## amorphous HfO2 with 6.7 OH per nm², reaction Hf(NMe2)4 → HfC8H24N4(H)* (in which the surface's O-H bond parts, with what it took from the surface in brackets; Hf(NMe2)4 = tetrakis(dimethylamido)hafnium) at a full inhibitor layer of chlorotrimethylsilane (bound by SiMe3Cl + H* → SiC3H9* + HCl; 2.5 per nm²), 1.19 nm² cell, gas at 10 Pa
transition-state theory on r²SCAN+rVV10 results
remark: not checked against measurements; a product has no bond to the surface, and might desorb; one patch of a glass that a learned potential made; the product can fall back, so it assumes a further step that takes 1 s; with estimated vibrations
log10(r$_{net}$ / s⁻¹) per site at 150 °C, competing reactions neglected: -14.0
log10(r$_{net}$ / s⁻¹) per site at 250 °C, competing reactions neglected: -15.3
log10(r$_{net}$ / s⁻¹) per site at 350 °C, competing reactions neglected: -16.2

## clean (100)-oriented TiN surface, reaction [C2H5O]* + Ru(EtCp)2 → EtCp* + [C2H5O]Ru(EtCp) (Ru(EtCp)2 = bis(ethylcyclopentadienyl)ruthenium) at a full inhibitor layer of ethanol (bound by EtOH → C2H5O* + ½ H2; 6.7 per nm²), less one molecule per cell,, 1.78 nm² cell, gas at 10 Pa
transition-state theory on rev-vdW-DF2//r²SCAN+rVV10 results
remark: not checked against measurements; a lower path may exist; from a constrained structure, not a true saddle; its electronic state is in doubt; the final products' energy is unknown; with estimated vibrations
log10(r$_{net}$ / s⁻¹) per site at 150 °C, competing reactions neglected: -67.4
log10(r$_{net}$ / s⁻¹) per site at 250 °C, competing reactions neglected: -54.7
log10(r$_{net}$ / s⁻¹) per site at 350 °C, competing reactions neglected: -46.0

## bare ruthenium(0001), reaction Ru(tmm)(CO)3 → Ru(tmm)(CO)2* + CO* (Ru(tmm)(CO)3 = tricarbonyl(trimethylenemethane)ruthenium) at a full inhibitor layer of butanal (bound by butanal → C4H7O* + ½ H2; 3.8 per nm²), less one molecule per cell,, 1.57 nm² cell, gas at 10 Pa
transition-state theory on r²SCAN+rVV10 results
remark: not checked against measurements; from a constrained structure, not a true saddle; the inhibitors move aside, over an unknown barrier; the top may be a constrained point on the way into the layer; with estimated vibrations
log10(r$_{net}$ / s⁻¹) per site at 150 °C, competing reactions neglected: -0.4
log10(r$_{net}$ / s⁻¹) per site at 250 °C, competing reactions neglected: -0.5
log10(r$_{net}$ / s⁻¹) per site at 350 °C, competing reactions neglected: -0.7

## methylated amorphous SiO$_2$ as a model for SiOCH, with 2.8 Si–CH$_3$ nm⁻² and 1.4 OH nm⁻², reaction OH* + BuCCH → C6H9* + H2O (BuCCH = 1-hexyne), 1.45 nm² cell, gas at 10 Pa
transition-state theory on r²SCAN+rVV10 results
remark: this method missed its lab check on sticking probabilities; one patch of a glass that a learned potential made; the slab may have a lower form; with estimated vibrations
log10(r$_{net}$ / s⁻¹) per site at 150 °C, competing reactions neglected: -19.4
log10(r$_{net}$ / s⁻¹) per site at 250 °C, competing reactions neglected: -15.9
log10(r$_{net}$ / s⁻¹) per site at 350 °C, competing reactions neglected: -13.5
log10(r$_{net}$ / s⁻¹) per site at 450 °C, competing reactions neglected: -11.7

## wurtzite CoO(0001) with 5.7 bridging OH per nm² (a model of cobalt's native oxide), reaction HfCl4 → HfCl3* + Cl*, 1.40 nm² cell, gas at 10 Pa
transition-state theory on rev-vdW-DF2//r²SCAN+rVV10 results
remark: this method missed its lab check on sticking probabilities; includes a rearrangement of the surface; this method nearly closes the oxide's gap
log10(r$_{net}$ / s⁻¹) per site at 150 °C, competing reactions neglected: 4.1
log10(r$_{net}$ / s⁻¹) per site at 250 °C, competing reactions neglected: 3.8
log10(r$_{net}$ / s⁻¹) per site at 350 °C, competing reactions neglected: 3.5
log10(r$_{net}$ / s⁻¹) per site at 450 °C, competing reactions neglected: 3.1

## bare tungsten(110), reaction Mo(NtBu)2(NMe2)2 → Mo(NtBu)(NMe2)2* + NtBu* (Mo(NtBu)2(NMe2)2 = bis(tert-butylimido)bis(dimethylamido)molybdenum) at a full inhibitor layer of aniline (bound by aniline → C6H6N* + ½ H2; 2.0 per nm²), 1.48 nm² cell, gas at 10 Pa
transition-state theory on optB88-vdW//r²SCAN+rVV10 results
remark: not checked against measurements; an unconfirmed saddle; with estimated vibrations
log10(r$_{net}$ / s⁻¹) per site at 150 °C, competing reactions neglected: -21.3
log10(r$_{net}$ / s⁻¹) per site at 250 °C, competing reactions neglected: -18.5
log10(r$_{net}$ / s⁻¹) per site at 350 °C, competing reactions neglected: -16.6

## hydroxylated m-ZrO$_2$($\bar{1}$11) with 4.5 bridging OH/nm², reaction O-[C3H9Si]* + MoO2Cl2 → O-MoO2Cl* + [C3H9Si]Cl at a full inhibitor layer of (dimethylamino)trimethylsilane (bound by SiMe3(NMe2) + H* → SiC3H9* + C2H7N; 3.0 per nm²), less one molecule per cell,, 1.33 nm² cell, gas at 10 Pa
transition-state theory on ωB97M-V//r²SCAN+rVV10 results
remark: not checked against measurements; with estimated vibrations
log10(r$_{net}$ / s⁻¹) per site at 250 °C, competing reactions neglected: -0.2
log10(r$_{net}$ / s⁻¹) per site at 400 °C, competing reactions neglected: 2.1
log10(r$_{net}$ / s⁻¹) per site at 550 °C, competing reactions neglected: 1.6

## bare molybdenum(110), reaction Ru(tmm)(CO)3 → Ru(tmm)(CO)2* + CO* (Ru(tmm)(CO)3 = tricarbonyl(trimethylenemethane)ruthenium), 1.12 nm² cell, gas at 10 Pa
transition-state theory on rev-vdW-DF2//r²SCAN+rVV10 results
remark: this method missed its lab check on sticking probabilities; a lower path may exist; the adsorbed molecule has a nearly broken bond; the product can fall back, so it assumes a further step that takes 1 s
log10(r$_{net}$ / s⁻¹) per site at 150 °C, competing reactions neglected: 1.8
log10(r$_{net}$ / s⁻¹) per site at 250 °C, competing reactions neglected: 1.6
log10(r$_{net}$ / s⁻¹) per site at 350 °C, competing reactions neglected: 1.5
log10(r$_{net}$ / s⁻¹) per site at 450 °C, competing reactions neglected: 1.4

## amorphous Si3N4 with 4.3 NH2 and 4.3 NH per nm², reaction [C5H7O2]* + Mo(C6H6)2 → [C5H7O2]Mo(C6H6)* + C6H6 at a full inhibitor layer of acetylacetone (enol) (bound by Hacac + NH2* → C5H7O2* + NH3; 3.4 per nm²), 1.16 nm² cell, gas at 10 Pa
transition-state theory on rev-vdW-DF2//r²SCAN+rVV10 results
remark: not checked against measurements; a structure isn't fully relaxed; from a constrained structure, not a true saddle; its edge-sharing tetrahedra may be unusually reactive; one patch of a glass that a learned potential made; the slab has a lower form; the top may be a constrained point on the way into the layer; with estimated vibrations
log10(r$_{net}$ / s⁻¹) per site at 150 °C, competing reactions neglected: -14.2
log10(r$_{net}$ / s⁻¹) per site at 250 °C, competing reactions neglected: -11.6
log10(r$_{net}$ / s⁻¹) per site at 350 °C, competing reactions neglected: -9.7

## amorphous Ta2O5 with 4.7 OH per nm², reaction O-H* + HfCl4 → O-HfCl3* + HCl at a full inhibitor layer of butylphosphonic acid (bound by BuPO3H2 + OH* → PC4H10O3* + H2O; 4.7 per nm²), less one molecule per cell,, 1.27 nm² cell, gas at 10 Pa
transition-state theory on ωB97M-V//r²SCAN+rVV10 results
remark: not checked against measurements; an unconfirmed saddle; one patch of a glass that a learned potential made; the reference layer relaxed to a lower form; the slab has a lower form; with estimated vibrations
log10(r$_{net}$ / s⁻¹) per site at 150 °C, competing reactions neglected: -15.1
log10(r$_{net}$ / s⁻¹) per site at 250 °C, competing reactions neglected: -9.7
log10(r$_{net}$ / s⁻¹) per site at 350 °C, competing reactions neglected: -6.1

## clean TiSi$_2$(001) with the C54 structure, reaction Mo(NMe2)4 → C8H23MoN4* + H* (by C-H scission; Mo(NMe2)4 = tetrakis(dimethylamido)molybdenum), 1.57 nm² cell, gas at 10 Pa
transition-state theory on rev-vdW-DF2//r²SCAN+rVV10 results
remark: this method missed its lab check on sticking probabilities; assumes that the H is carried off; other bonds change too; the slab has a lower form
log10(r$_{net}$ / s⁻¹) per site at 150 °C, competing reactions neglected: 4.2
log10(r$_{net}$ / s⁻¹) per site at 250 °C, competing reactions neglected: 4.1
log10(r$_{net}$ / s⁻¹) per site at 350 °C, competing reactions neglected: 4.1
log10(r$_{net}$ / s⁻¹) per site at 450 °C, competing reactions neglected: 4.1

## a-InGaZnO$_4$ slab with 6.9 surface OH per nm², reaction [C6H6N]* + Hf(NMe2)4 → NMe2* + [C6H6N]Hf(NMe2)3 (Hf(NMe2)4 = tetrakis(dimethylamido)hafnium) at a full inhibitor layer of aniline (bound by aniline + OH* → C6H6N* + H2O; 4.3 per nm²), less one molecule per cell,, 1.16 nm² cell, gas at 10 Pa
transition-state theory on HSE06-D3(BJ)//r²SCAN+rVV10 results
remark: not checked against measurements; its electronic state is in doubt; may be too low, as electrons probably enter the slab's coarsely sampled conduction band; one patch of a glass that a learned potential made; the slab has a lower form; with estimated vibrations
log10(r$_{net}$ / s⁻¹) per site at 150 °C, competing reactions neglected: -32.0
log10(r$_{net}$ / s⁻¹) per site at 250 °C, competing reactions neglected: -27.1
log10(r$_{net}$ / s⁻¹) per site at 350 °C, competing reactions neglected: -23.8

## bare cobalt(0001), reaction Mo(MeCp)(CO)2(NO) → Mo(MeCp)(CO)2* + NO* (Mo(MeCp)(CO)2(NO) = dicarbonyl(methylcyclopentadienyl)(nitrosyl)molybdenum), 0.84 nm² cell, gas at 10 Pa
transition-state theory on optB88-vdW//r²SCAN+rVV10 results
remark: r2SCAN+rVV10 missed its lab check on sticking probabilities; a higher saddle may lie on the way; other bonds change too; the product can fall back, so it assumes a further step that takes 1 s; with estimated vibrations
log10(r$_{net}$ / s⁻¹) per site at 150 °C, competing reactions neglected: 3.1
log10(r$_{net}$ / s⁻¹) per site at 250 °C, competing reactions neglected: 2.7
log10(r$_{net}$ / s⁻¹) per site at 350 °C, competing reactions neglected: 2.4
log10(r$_{net}$ / s⁻¹) per site at 450 °C, competing reactions neglected: 2.2

## bare Cu(111), reaction AlMe3 → AlMe2* + Me* (AlMe3 = trimethylaluminium) at a full inhibitor layer of acetic acid (bound by AcOH → C2H3O2* + ½ H2; 6.7 per nm²), less one molecule per cell,, 1.48 nm² cell, gas at 10 Pa
transition-state theory on r²SCAN+rVV10 results
remark: not checked against measurements; from a constrained structure, not a true saddle; the inhibitors move aside, over an unknown barrier; the true top may be higher; with estimated vibrations
log10(r$_{net}$ / s⁻¹) per site at 150 °C, competing reactions neglected: 3.1
log10(r$_{net}$ / s⁻¹) per site at 250 °C, competing reactions neglected: 3.7
log10(r$_{net}$ / s⁻¹) per site at 350 °C, competing reactions neglected: 3.1

## amorphous TiO2 with 4.1 OH per nm², reaction O-H* + MoCl5 → O-MoCl4* + HCl at a full inhibitor layer of butanethiol (bound by BuSH + OH* → C4H9S* + H2O; 2.7 per nm²), 1.46 nm² cell, gas at 10 Pa
transition-state theory on HSE06-D3(BJ)//r²SCAN+rVV10 results
remark: not checked against measurements; a lower path may exist; an unconfirmed saddle; one patch of a glass that a learned potential made; other bonds change too; with estimated vibrations
log10(r$_{net}$ / s⁻¹) per site at 250 °C, competing reactions neglected: -5.0
log10(r$_{net}$ / s⁻¹) per site at 400 °C, competing reactions neglected: -2.4
log10(r$_{net}$ / s⁻¹) per site at 550 °C, competing reactions neglected: -2.2

## amorphous MoO$_3$ slab with a surface OH density of 4.1 per nm², modeling the native oxide on molybdenum, reaction MoF6 → MoF5* + F* (with one of the surface's OH pulled off it and onto the Mo, so that the unit has no bond to the surface), 1.46 nm² cell, gas at 10 Pa
transition-state theory on HSE06-D3(BJ)//r²SCAN+rVV10 results
remark: r2SCAN+rVV10 missed its lab check on sticking probabilities; a product has no bond to the surface, and might desorb; from a constrained structure, not a true saddle; one patch of a glass that a learned potential made; the product can fall back, so it assumes a further step that takes 1 s; with estimated vibrations
log10(r$_{net}$ / s⁻¹) per site at 150 °C, competing reactions neglected: -5.7
log10(r$_{net}$ / s⁻¹) per site at 250 °C, competing reactions neglected: -7.0
log10(r$_{net}$ / s⁻¹) per site at 350 °C, competing reactions neglected: -7.8
log10(r$_{net}$ / s⁻¹) per site at 450 °C, competing reactions neglected: -8.4